DFT results

With DFT-LDA, we obtain for RbReF6 (Fm-3m) a magnetic moment per atom of 0.25 μB per atom.
Calculations on CoGaB2O6 (R-3) (spins alternating (0001) planes) with GGA-PBEsol yield a magnetic moment per atom of 0.00 μB per atom.
Calculations on CuCl₂ (cupric chloride) (No. 12) (constrained to the CuBr₂ lattice) with rev-vdW-DF2 yield a magnetic moment per atom of 0.32 μB per atom.
With GGA-PBEsol, we obtain for Fe₃B (triiron boride) (No. 121) a magnetic moment per atom of 1.30 μB per atom.